Calculated properties

When an O atom (bonded to N of the surface; accepting an H bond from N) of reacted O3 (split into H2NO (with NH2 from the slab, with no bond to the surface) and O2 (on Si)) on (10-10) face of beta-Si₃N₄ bearing 4.5 NH₂ and 4.5 NH species per square nanometre (surface coverage 0.76 nm⁻²) is calculated with r2SCAN+rVV10 (remark: other products may be lower), the adsorbate–substrate bond distance d(O–N) is 1.28 Å, the accepted H-bond length (H···acceptor, N donor) is 2.18 Å and the vertical offset Δz from the highest non-H atom of the pre-adsorption surface is 0.8 Å.

When an O atom (in C2CoNO3; bonded to N) of reacted Co(CO)3(NO) (split into C2CoNO3 (on Ir) and CO (on Ir)) on bare Ir(111) slab (surface coverage 0.98 nm⁻²) is calculated with r2SCAN+rVV10 (remark: other products may be lower), the O–N bond length is 1.18 Å and the vertical offset Δz from the highest non-H atom of the pre-adsorption surface is 3.0 Å.